Computed values

When an Os dopant on an Al site (Os_Al) in alpha-aluminum oxide (R3̄c) (charge +2, spin 3/2, about C3 symmetry, nucleus: O with 3 Al at 1.92 to 2.11 Å and 1 Os at 1.96 Å, 1.96 Å from the atom with the most spin, mean of 3 alike) is calculated with HSE06 (remark: the sign means little, as η is near 1), the nuclear quadrupole coupling constant of ¹⁷O is -3.41 MHz and the ηQ is 0.91. We ran r²SCAN on HSE06 geometries on S on O's site next to Ti on Hf's site in monoclinic HfO2 (P21/c) (charge -1, spin 1/2, on the O site with 3 Hf at a mean 2.08 Å, about C1 symmetry, nucleus: O with 1 Ti at 1.91 Å and 2 Hf at 2.03 to 2.12 Å, 1.91 Å from the atom with the most spin) and found that its nuclear quadrupole coupling constant of ¹⁷O is -0.76 MHz and its N↑ − N↓ in the atom's Voronoi cell is -0.005 electrons.